DFT results

* LaLuAl2O6 (P4/mmm, no. 123), 10 GPa: DFT-r2SCAN electron effective mass m* 0.50 m_0
* GaSe, atomically thin sheet: DFT-PBEsol electron effective mass m* 0.15 m_0
* ordered Sn0.25Si0.75C (Pmm2, no. 25): RPBE electron effective mass m* 0.30 m_0
* GaAl2P3 (C222, no. 21), (010) plane strained biaxially by -1%: DFT (LDA) (remark: doubtful) electron effective mass m* 0.34 m_0
* MgZn4O5 (R3m): DFT-r2SCAN electron effective mass m* 0.22 m_0
* Pb2BiNbO6 (Amm2, no. 38): DFT-PBEsol electron effective mass m* 0.55 m_0
* SnGe4SeTe4 (Cm, no. 8), (100) plane strained biaxially by -2%: SCAN (remark: doubtful: the gap is so narrow that the bands may be inverted) electron effective mass m* 0.20 m_0
* Mg2ZnO3 (P-3m1, no. 164): DFT-r2SCAN electron effective mass m* 0.34 m_0
* CdSc2Te4 (I-4), -1.5% uniaxial strain along [001]: DFT-PBE electron effective mass m* 0.54 m_0
* NaLi3C2O6 (C2/m, no. 12): DFT-PBE electron effective mass m* 0.77 m_0
* Cu2InAlO4 (P-6m2, no. 187): DFT-PBEsol (remark: doubtful: the differences between the cells may be largely numerical noise or rounding) electron effective mass m* 0.64 m_0
* Al4TeSe2S, sheet: GLLB-SC electron effective mass m* 0.50 m_0
* Cs2TeSe2 (Cmc21, no. 36), [010] axis strained uniaxially by -0.8%: PW91 electron effective mass m* 0.52 m_0
* Li2AuCl3 (P-3m1): DFT-PBE electron effective mass m* 0.48 m_0
* LiC (Immm): DFT-PBE electron effective mass m* 0.60 m_0
* Li2TaNbO6 (C2/c): r2SCAN+rVV10 electron effective mass m* 1.54 m_0